Calculated properties

AM05+SOC predicts that GePb3SiC4Sn [#1] (remark: doubtful: it includes the strain energy of another functional's geometry) has a ΔE_mix vs. I-4 GeSi4C4Sn and I-4 GePb4C4Sn of 12.26 meV atom⁻¹.